{"compound": "Ga2TeSe4", "space_group": "I4/m", "method": "DFT-PBEsol", "volume per atom [Å^3/atom]": 25}
{"compound": "Sn2AuAgSb2", "space_group": "P-4m2", "method": "hybrid DFT (HSE06)", "volume per atom [Å^3/atom]": 26}
{"compound": "In2ScCu3O6", "space_group": "C2/m", "method": "hybrid DFT (HSE06)", "volume per atom [Å^3/atom]": 13}
{"compound": "TcRb2CsO4", "space_group": "I-42m", "method": "SG4", "volume per atom [Å^3/atom]": 22}
{"compound": "Po2Bi2S", "space_group": "R-3m", "method": "rev-vdW-DF2", "volume per atom [Å^3/atom]": 33}
{"compound": "Al2AsN", "space_group": "Cm", "method": "TPSS", "volume per atom [Å^3/atom]": 16}
{"compound": "CuAg4Au3Al", "space_group": "Cm", "method": "DFT-PBEsol", "volume per atom [Å^3/atom]": 16}
{"compound": "Bi3In4Au3", "space_group": "P3m1", "method": "PET-MAD-S 1.6 (machine-learned potential)", "volume per atom [Å^3/atom]": 27}